First-principles data

- bare Mo(110) against β-Si3N4(0001) with OH and NH densities of 6.0 and 6.0 nm⁻², initial uptake of MoCl5 after the inhibitor aniline (100 Pa; a full layer wherever it stays), 10 Pa precursor partial pressure: transition-state theory on rev-vdW-DF2//r²SCAN+rVV10 (no better than guessing on published processes) (remark: this method missed its lab check on sticking probabilities; first steps on ideal surfaces, not a film's selectivity; the slab has a lower form; this approach missed its lab check on selectivity; uptake on hydroxylated Si3N4 may be too high) log10 of the uptake rate ratio, Mo(110) versus hydroxyl-terminated Si3N4, 400 °C 2.7, log10 of the uptake rate ratio, Mo(110) versus hydroxyl-terminated Si3N4, 550 °C 2.1